Simulation summary

We ran HSE on Lu6Y4Te15 in R-3c and found that its computed band gap is 1.77 eV. We ran HSE on K2SbAsF10 in P-1 and found that its computed E$_{g}$ (direct) is 5.05 eV and its computed band gap with SOC is 5.05 eV. We ran r2SCAN+rVV10 on Ni$_{2}$MgAs$_{2}$ in No. 139 and found that its mean atomic volume is 15.2 Å³ per atom. We ran r²SCAN on Hf$_{4}$Sc$_{6}$C$_{8}$Te in No. 10 and found that its bulk modulus B is 113 GPa.